First-principles data

orthorhombic Pd<sub>3</sub>B (palladium boride) [Pnma, orthorhombic], (001) facet, t<sub>film</sub> = 7.2 Å by PBEsol → surface energy 1.66 J/m²
BaSrTi2O6 [R3m] by PBE → calculated widest gap near the Fermi level 2.412 eV, calculated gap between filled and empty levels 2.412 eV; vs experiment: Ba0.5Sr0.5TiO3 (alloy, Pm-3m): optical gap 3.2 eV (film, spin-coated at 8000 rpm on Si(100), annealed 850 C, reflectance Tauc plot)
Janus SnSSe [P3m1], sheet, 1 layer by revPBE+D3(BJ) → calculated smallest direct gap 1.441 eV
orthorhombic HfMoO<sub>5</sub> (hafnium molybdenum oxide) [Pmn2<sub>1</sub>, orthorhombic], (100) facet, t<sub>film</sub> = 5.7 Å by PBE0@PBE → calculated smallest direct gap 4.972 eV
Y2AlSnSi2 [C2/m], (010) surface, 4.2 Å film by PBEsol → density of states within about 0.2 eV of the Fermi level 0.533 states/eV per atom
monoclinic intermetallic Ag<sub>2</sub>Cu<sub>3</sub>Al<sub>5</sub> [C2/m, monoclinic] by revPBE+D3(BJ) → density of states within about 0.2 eV of the Fermi level 0.217 states/eV per atom
orthorhombic MgO<sub>4</sub>SiZn [I2<sub>1</sub>2<sub>1</sub>2<sub>1</sub>, orthorhombic], point defect Cd<sub>Zn</sub>, 1 out of 4 by HSE06@PBE → calculated widest gap near the Fermi level 4.979 eV, calculated gap between filled and empty levels 4.979 eV
fluorite-type cobalt disilicide [Fm-3m, cubic], neutral point defect Co<sub>i</sub>, supercell of 24 atoms by r2SCAN → density of states within about 0.4 eV of the Fermi level 0.319 states/eV per atom
orthorhombic PbAl<sub>2</sub>S<sub>4</sub> (lead aluminum sulfide) [Cccm, orthorhombic], neutral point defect V<sub>S</sub> (site 2 of 2), relative to the pure elements, supercell of 28 atoms by PBE (remark: doubtful: it includes the strain energy of another functional's geometry) → formation energy 3.17 eV
trigonal F<sub>2</sub>HK<sub>9</sub>Te<sub>3</sub> [P-3m1, trigonal] by PET-MAD-S 1.6 (machine-learned potential) → shear modulus (Hill average) 13.91 GPa, Young's modulus (Hill average) 34.26 GPa, highest zone-centre vibration of the computed cell 670.6 cm⁻¹, energy of mixing from K3TeF and K3TeH in the Pm-3m structure -1.458 meV/atom
vacancy-ordered double perovskite Cl<sub>6</sub>Rb<sub>2</sub>W(111) surface [Fm-3m, cubic], t<sub>film</sub> = 11.4 Å by PBEsol → calculated band gap 0.00 eV
rhombohedral Ge<sub>2</sub>PbSi(11-20) surface [R3m, rhombohedral], t<sub>film</sub> = 6.3 Å by PBE → surface energy 0.45 J/m²
ice VIII (H2O) [I41/amd], N substituting for O, 25% N by PBE0@PBE (remark: doubtful) → calculated widest gap near the Fermi level 4.657 eV; vs experiment: undoped H2O (ice, P63/mmc): optical gap 7.4 eV (ultraviolet absorption edge)
YAg4In [F-43m] by PBEsol → density of states within about 0.4 eV of the Fermi level 0.146 states/eV per atom
trigonal MgZn<sub>2</sub>O<sub>3</sub> (magnesium zinc oxide) [P3m1, trigonal], neutral point defect V<sub>O</sub> (site 5 of 6), relative to the pure elements, supercell of 36 atoms by revPBE (remark: doubtful: it includes the strain energy of another functional's geometry) → formation energy 3.90 eV
RbBa2PCl2 [P-6m2], (11-20) surface, 4.5 Å film by PBE0@PBE → calculated smallest direct gap 2.460 eV
MgO [Fm-3m], (110) surface, 19.3 Å film by PBE → ionization energy 4.66 eV; vs experiment: MgO (Fm-3m): ionisation energy 6.7 eV (MIES)
Sn2Si3C4Ge [P1] by HSE06 (remark: doubtful: it includes the strain energy of another functional's geometry) → energy of mixing from Si5C4Ge and Sn5C4Ge in the I-4 structure 44.29 meV/atom
cubic intermetallic MgAg<sub>2</sub> [Fd-3m, cubic] by EAM (force field) → shear modulus (Hill average) 27.38 GPa, Young's modulus (Hill average) 73.60 GPa, elastic constant C11 105.9 GPa, elastic constant C12 64.87 GPa, elastic constant C44 33.20 GPa, highest zone-centre vibration of the computed cell 232.7 cm⁻¹
β-quicksilver(100) surface, t<sub>film</sub> = 13.3 Å by LDA → work function 3.55 eV; vs experiment: Hg (solid, R-3m): work function 4.49 eV (83 to 234 K, photoelectric threshold)
trigonal S<sub>5</sub>SeSn<sub>2</sub>Zr [P3m1, trigonal], point defect P<sub>Se</sub>, 1 out of 4 by optB88-vdW (remark: doubtful: the moment doesn't fit the electron count, so bands are partly filled on this k-mesh) → net spin moment of the cell 0.778 μB, largest spin moment on one atom 0.156 μB
orthorhombic ZnSiO<sub>3</sub> (zinc metasilicate) [Imm2, orthorhombic] by PBE → shear modulus (Hill average) 90.06 GPa, Young's modulus (Hill average) 234.0 GPa, Poisson's ratio (Hill average) 0.299
monoclinic Pb<sub>2</sub>O<sub>3</sub> (dilead trioxide) [P2<sub>1</sub>/c, monoclinic], (010) facet, t<sub>film</sub> = 8.6 Å by r2SCAN → electron affinity 4.33 eV
trigonal C<sub>2</sub>HfSi [P3m1, trigonal], point defect P<sub>C</sub> (next to 1 Hf and 3 Si), doped with 16.7% phosphorus by LDA → calculated widest gap near the Fermi level 0.847 eV, calculated gap between filled and empty levels 0.000 eV